An In atom (bonded to 5 O and 1 H; to 6 O without the defect; 1.92 Å from the defect) at interstitial H (charge -1; as H on metal; nearest metals In at 1.9 Å, In at 1.9 Å, Ga at 2.7 Å, Zn at 3.0 Å and Zn at 3.0 Å) in amorphous In-Ga-Zn oxide (In:Ga:Zn = 3:1:1) was studied in LAK on r2SCAN geometries (remark: such values missed their lab check, which had only other elements; a learned potential made the glass; usually not the lowest form at this charge; includes a lasting rearrangement of the glass), where its quadrupole coupling C_Q of ¹¹⁵In equals -156 MHz.
An In atom (bonded to 6 O at 2.12 to 2.42 Å) in InGaZnO4 with an amorphous structure (undefected host, quenched structure no. 3) was studied in HSE06 on r2SCAN geometries (remark: such values missed their lab check, which had only other elements; a learned potential made the glass), where its quadrupole coupling C_Q of ¹¹⁵In equals 97 MHz.
An In atom (with a share of the trapped electrons; neighbours O at 2.12, 2.14, 2.16 and 2.27 Å; nearest metal In at 2.86 Å; 4.28 Å from the defect) at interstitial H (charge -1; as a hydroxyl; nearest metals Ga at 2.4 Å, Ga at 2.5 Å, In at 2.7 Å, Ga at 2.8 Å and In at 3.0 Å) in amorphous In-Ga oxide (In:Ga = 3:1) was studied in r2SCAN meta-GGA (remark: such values missed their lab check, which had only other elements; a learned potential made the glass; it may ionize in a larger cell; metals trap two of the electrons, and in HSE06 such forms are almost never as stable as charge +1; includes a lasting rearrangement of the glass), where its quadrupole coupling C_Q of ¹¹⁵In equals -67 MHz and its field-gradient asymmetry η equals 0.43.
Within LAK on r2SCAN geometries, an In atom (neighbours O at 2.09, 2.13, 2.19, 2.20 and 2.28 Å; H at 2.00 Å; nearest metal Zn at 2.82 Å; 2.0 Å from the defect) at interstitial H (charge -1; as H on metal; nearest metals In at 2.0 Å, In at 2.1 Å, Zn at 2.4 Å, Zn at 2.6 Å and Zn at 2.7 Å) in indium zinc oxide (amorphous, 1 In per 3 Zn) (remark: such values missed their lab check, which had only other elements; a learned potential made the glass; usually not the lowest form at this charge) is found to have a quadrupole coupling C_Q of ¹¹⁵In of 123 MHz and a field-gradient asymmetry η of 0.62.